DFT results

HSE06@PBE run on ordered SnS₀.₅Se₁.₅ (P-3m1), +2% [1-100] uniaxial strain, lateral dimensions fixed finished: calculated energy band gap = 1.07 eV